HSE06 hybrid DFT run on lead(IV) sulfide [P3̄m1] finished: electron density-of-states effective mass (HSE06) = 1.07 m_0, n-type Fermi surface complexity factor Nv*K* from HSE06 = 5.8, minimum eigenvalue of the electron effective mass tensor at the HSE06 level = 0.30 m_0, HSE06 electron effective mass along the heaviest direction = 0.35 m_0, min[E_CB2(k) − E_CB1(k)] for k near the CBM (HSE06) = 2.75 eV, assured n-type complexity factor calculated with the HSE06 hybrid functional = 1
HSE06 with spin-orbit coupling where it matters, at 300 K run on CuTeBr [P4₁22], carriers: electrons finished: electron density-of-states effective mass (HSE06) = 0.51 m_0
HSE06 with spin-orbit coupling where it matters, at 300 K run on silicon phosphide [R3m] finished: electron density-of-states effective mass (HSE06) = 1.21 m_0
HSE06 hybrid DFT run on LiBeSb [R3m] finished: electron density-of-states effective mass (HSE06) = 2.01 m_0, n-type Fermi surface complexity factor Nv*K* from HSE06 = 11.0, minimum eigenvalue of the electron effective mass tensor at the HSE06 level = 0.31 m_0, HSE06 electron effective mass along the heaviest direction = 1.04 m_0, min[E_CB2(k) − E_CB1(k)] for k near the CBM (HSE06) = 0.03 eV, assured n-type complexity factor calculated with the HSE06 hybrid functional = 11.0
HSE06 with spin-orbit coupling where it matters, at 300 K run on Zn4In2O7 [P63/mmc] finished: electron density-of-states effective mass (HSE06) = 0.27 m_0
HSE06 with spin-orbit coupling where it matters, at 300 K run on ordered Ga₀.₅Al₀.₅Ge₀.₅Si₀.₅As [P3m1] finished: electron density-of-states effective mass (HSE06) = 1.75 m_0
HSE06 with spin-orbit coupling where it matters, at 300 K run on HfSnS₃ [Pnma], carriers: electrons finished: electron density-of-states effective mass (HSE06) = 1.70 m_0
HSE06 with spin-orbit coupling where it matters, at 300 K run on In₂SeS₂ [P3̄m1] finished: electron density-of-states effective mass (HSE06) = 0.60 m_0
HSE06 with spin-orbit coupling where it matters, at 300 K run on ordered Rb₀.₅Na₀.₅NbSe₂ [P6₃/mmc], carriers: electrons finished: electron density-of-states effective mass (HSE06) = 3.29 m_0
HSE06 with spin-orbit coupling where it matters, at 300 K run on ZnSi₃P₂ [I4̄m2] finished: electron density-of-states effective mass (HSE06) = 0.36 m_0
HSE06 with spin-orbit coupling where it matters, at 300 K run on ZnInNS [R3m] finished: electron density-of-states effective mass (HSE06) = 0.13 m_0
HSE06 with spin-orbit coupling where it matters, at 300 K run on Y₂ZnGaSiAsO₂ [R3m] finished: electron density-of-states effective mass (HSE06) = 2.21 m_0
HSE06 with spin-orbit coupling where it matters, at 300 K run on Al5C3N [P63/mmc] finished: electron density-of-states effective mass (HSE06) = 0.82 m_0
HSE06 with spin-orbit coupling where it matters, at 300 K run on SrCdO₂ [Pnma] finished: electron density-of-states effective mass (HSE06) = 0.31 m_0
HSE06 with spin-orbit coupling where it matters, at 300 K run on Be₃SiAs₂Se₂ [Pmc2₁] finished: electron density-of-states effective mass (HSE06) = 0.81 m_0
HSE06 with spin-orbit coupling where it matters, at 300 K run on Mg₂In₂SeS₄ [P3̄m1] finished: electron density-of-states effective mass (HSE06) = 0.21 m_0